Relaxed structures from a DFT study of Al on Y's site next to Al on Y's site in Y2O3 (Ia-3); on the Y site with 6 O at a mean 2.28 Å and the Y site with 6 O at a mean 2.28 Å

They can include metastable forms, forms that only their symmetry keeps from distorting, and reference structures, such as a clean host or a free molecule. Many lattices were held, and may come from another functional. Learned potentials proposed many of the starting structures, and made any amorphous part.

A supercell with the defect (2 Al, 96 O and 62 Y atoms, charge +1, net moment 1 μB), relaxed in HSE06:
160
Lattice="0 -10.6089 -10.6089 -10.6089 10.6089 0 10.6089 0 -10.6089" pbc="T T T"
O 6.834 -6.683 -20.192
O 9.609 -9.126 -19.902
O 1.394 -0.996 -19.746
Y 7.624 -5.305 -18.563
Y -2.273 0.004 -18.623
Y 5.316 -2.65 -18.22
Y 0.012 2.646 -18.243
O 9.243 -6.346 -17.401
O 3.933 -4.26 -17.397
O 1.384 1.047 -17.402
O 6.365 -6.792 -17.297
O 1.039 -3.823 -17.283
O -1.044 -1.485 -17.324
O 3.825 -1.388 -16.958
O -1.489 1.384 -16.986
O 6.806 -3.921 -16.948
Y 7.958 -7.619 -15.916
Y 0.019 -5.304 -15.9
Y 5.317 -5.306 -15.91
Y 2.654 -3 -15.915
Y -2.651 -2.297 -15.944
Y 0 0.005 -15.928
Y 2.652 2.303 -15.918
O 3.825 -6.705 -14.872
O -1.493 -3.936 -14.886
O 9.129 -3.933 -14.862
O 1.487 -1.38 -14.87
O -3.881 1.371 -14.867
O 4.239 -3.848 -14.521
O -4.265 -1.497 -14.547
O 6.376 -1.472 -14.516
O 1.044 1.487 -14.532
O -1.04 3.809 -14.535
O 6.671 -6.379 -14.411
O 1.365 -4.261 -14.403
O -1.394 -1.041 -14.44
O 3.93 1.047 -14.418
O 3.737 -9.644 -14.308
Y 5.278 -7.97 -13.595
Y -0.008 -2.634 -13.613
Y -2.33 -5.259 -13.27
Y 2.948 -5.346 -13.288
Y -3.014 -0.005 -13.266
Y 2.303 0.004 -13.261
Y 7.65 0.041 -13.274
Y -2.308 5.292 -13.259
Al -0.279 -7.7 -12.94
Y -5.317 -2.66 -12.936
Y 5.301 -2.656 -12.92
Y -0.002 2.648 -12.906
O 1.163 -6.661 -12.261
O -6.778 -1.039 -12.25
O -3.923 -4.252 -12.098
O 6.661 -4.259 -12.108
O 3.929 -1.048 -12.095
O -1.391 1.028 -12.09
O 1.384 4.266 -12.1
O 1.881 -9.609 -11.963
O 4.183 -6.81 -12.007
O -1.047 -3.808 -11.994
O 1.037 -1.483 -11.985
O -4.276 1.496 -11.992
O 6.413 1.495 -11.998
O 4.268 3.811 -11.987
O -1.075 6.748 -11.999
O -1.463 -6.68 -11.761
O 3.761 -3.952 -11.675
O -3.853 -1.378 -11.663
O 6.82 -1.354 -11.67
O 1.487 1.381 -11.641
O -1.484 3.906 -11.643
Y 2.603 -7.752 -10.751
Y -5.299 -5.303 -10.604
Y -0.004 -5.334 -10.637
Y 5.271 -5.316 -10.617
Y -2.655 -2.991 -10.602
Y -7.98 -2.322 -10.617
Y 2.651 -2.3 -10.615
Y -5.334 0.011 -10.623
Y -0.004 0.002 -10.6
Y 5.323 0.007 -10.614
Y -2.657 2.295 -10.6
Y 8.011 2.332 -10.636
Y 2.656 3.002 -10.601
Y -0.001 5.302 -10.602
Y -2.647 7.611 -10.624
O 1.477 -3.939 -9.587
O -6.817 1.372 -9.574
O -3.829 3.918 -9.575
O -1.459 9.254 -9.635
O -1.494 -1.387 -9.528
O 3.824 1.385 -9.544
O 1.507 6.673 -9.541
O 1.056 -6.837 -9.304
O -6.334 -1.488 -9.257
O -4.245 -3.817 -9.224
O 4.258 -1.473 -9.228
O -1.046 1.488 -9.196
O 1.05 3.802 -9.208
O -6.707 4.236 -9.156
O -4.275 6.786 -9.24
O -1.363 -4.287 -9.143
O 1.38 -1.038 -9.102
O -3.939 1.022 -9.129
O 6.709 1.059 -9.143
O 3.943 4.258 -9.114
O -1.381 6.357 -9.119
Y 0.013 -2.658 -8.295
Y -5.327 2.653 -8.322
Y 5.327 2.651 -8.303
Y 0.01 7.986 -8.344
Y 2.313 -5.325 -7.991
Y -7.606 -0.005 -7.959
Y -3 5.3 -7.966
Y -2.296 0.002 -7.93
Y 2.992 0.011 -7.947
Y 2.313 5.302 -7.947
Y 0.006 2.646 -7.576
Y -5.304 7.957 -7.626
O -3.902 -1.052 -6.779
O -1.375 4.247 -6.753
O -6.704 6.367 -6.785
O -3.938 9.582 -6.803
O 1.064 -3.783 -6.667
O 1.381 1.035 -6.666
O -6.345 1.488 -6.684
O -4.253 3.801 -6.692
O -0.98 -1.456 -6.614
O 4.248 1.516 -6.633
O 3.795 -1.371 -6.355
O -9.112 3.928 -6.377
O -3.82 6.684 -6.367
O -1.465 1.372 -6.291
O 1.499 3.911 -6.322
Y 0.008 -5.293 -5.302
Y -2.635 -2.314 -5.279
Y -5.301 -0.002 -5.303
Y 2.653 2.317 -5.262
Y -2.656 2.996 -5.287
Y -5.309 5.295 -5.325
Y -7.925 7.64 -5.284
Y -5.325 10.58 -5.301
Y -0.018 0.022 -5.2
O -3.811 1.378 -4.261
O -6.793 3.925 -4.258
O 1.686 -1.048 -3.906
O -6.34 6.788 -3.943
O -1.349 -1.058 -3.764
O 0.699 1.951 -3.754
O -1.004 3.749 -3.814
O -3.915 4.264 -3.829
O -9.205 6.424 -3.817
Y -5.302 2.655 -2.999
Y 0.031 -2.644 -2.92
Y -7.605 5.306 -2.651
Al -7.969 10.541 -2.617
O -1.168 1.354 -1.667
O -9.696 8.891 -1.201
O -6.779 6.684 -1.055
Y 0.112 0.012 -0.158
